Calculated properties

r²SCAN gives ordered Zr0.75Ti0.25Zn [P4/mmm, tetragonal] an avg. Bader vol. (Zr) of 16.8 Å³, an avg. Bader vol. (Ti) of 12.5 Å³ and an avg. Bader vol. (Zn) of 19.4 Å³. r²SCAN predicts that Ca2Pt4ZnAl3 [P-4m2, tetragonal] has a reflectance at 450 nm of 57 %, a reflectance at 550 nm of 65 %, a reflectance at 633 nm of 67 % and a reflectance at 650 nm of 68 %. r²SCAN gives Y3Mg3Rh2Zn [P-62m, hexagonal] a L* value of 82, a CIE 1976 a* coordinate of 0.00, a b* (CIELAB color) of 0.00 and a CIELAB chroma C* of 0.00. r²SCAN gives La2Ni3IrSi4 [P4mm, tetragonal] a DOS at the Fermi level (SOC included) of 0.58 per eV per atom and a cohesive energy including spin-orbit coupling of 5.47 eV per atom. r²SCAN gives NaHg2 [P6/mmm, hexagonal] a C11 of 55.7 GPa, a C12 of 31.9 GPa, a C13 of 13.2 GPa, a C33 of 41.9 GPa and a C44 of 8.8 GPa. r2SCAN+rVV10 predicts that KPuBr5 [C2/c, monoclinic] has an effective mass of electrons at an angle of 4° to [101] of 7.4 mₑ and an electron m* (∥ b) of 22 mₑ. r²SCAN gives Sc4In2O [I4/mmm, tetragonal] (remark: metallic, and in good metals electrons carry most of the heat) a B/G of 1.92, a longitudinal speed of sound of 5.35 km/s, a S-wave velocity VS of 2.97 km/s, a vm of 3.31 km/s, a Debye temperature θD of 360 K and a minimum lattice contribution to the thermal conductivity of 0.84 W m⁻¹ K⁻¹. r2SCAN shifted to the HSE06 gap predicts that Ho2CuGe4O12 [P-1, triclinic] has a refractive index n (λ → ∞) of 1.74, an electronic part of the relative permittivity (εel) of 3.02, a n at 589 nm of 1.76, a Δn(λ → ∞) of 0.065, a double refraction for 589 nm light of 0.070 and a reciprocal dispersive power of 57. r2SCAN shifted to the HSE06 gap gives CsRb2NpO5 [Immm, orthorhombic] a refractive index at 589 nm for light polarized along a of 1.90, a refractive index along the b axis at 589 nm of 1.90 and a RI at 589 nm (along c) of 1.91. r²SCAN gives Co2CrS4 [Imma, orthorhombic] a b-axis hole mass mh,b of 0.32 mₑ and a hole eff. mass (a direction) of 0.65 mₑ. r²SCAN predicts that Sc6RuZn3 [P21/m] has an orbital-resolved DOS at EF for Sc 3d (eV⁻¹ per Sc atom) of 0.50, an orbital-resolved DOS at EF for Ru 4d (eV⁻¹ per Ru atom) of 0.096 and an orbital-resolved DOS at EF for Zn 3d (eV⁻¹ per Zn atom) of 0.011. r²SCAN predicts that Nb2Au [Fmmm] has an ωp of 5.69 eV, a root-mean-square Fermi velocity of 5.81 ×10⁵ m/s, a ρ·λ of 9.83 ×10⁻¹⁶ Ω m², a lowest Drude plasma frequency of 4.49 eV, a highest plasma frequency ωp in any direction of 6.24 eV and a figure of merit ρλ along the optimal transport axis of 7.47 ×10⁻¹⁶ Ω m². r²SCAN gives BiSF [P6_3/mmc, hexagonal] a minimum Bi–F interatomic distance of 2.42 Å and a minimum Bi–S interatomic distance of 2.80 Å. r²SCAN gives silver telluride [P2_12_12_1, orthorhombic] a solar absorptivity of the opaque material of 58 %, a luminous transmittance T_lum for a 10 nm thin film of 25 %, a spectral width of the indefinite-permittivity range of 0.00 eV and an interband ε2 averaged over 800–2500 nm of 4.1. r²SCAN predicts that LiN [Immm, orthorhombic] (remark: metallic, and in good metals electrons carry most of the heat) has an electronic contribution to the thermal conductivity at 300 K (Wiedemann–Franz law) of 33 W m⁻¹ K⁻¹, a B/G of 1.40, a longitudinal speed of sound of 8.35 km/s, a S-wave velocity VS of 5.05 km/s, a vm of 5.59 km/s, a Debye temperature θD of 801 K and a minimum lattice contribution to the thermal conductivity of 2.4 W m⁻¹ K⁻¹. r2SCAN+rVV10 predicts that Cu3(TeO3)2F2 [C2/m] has a magnitude of the spin contribution to the copper magnetic moment in the presence of SOC of 0.64 μ_B.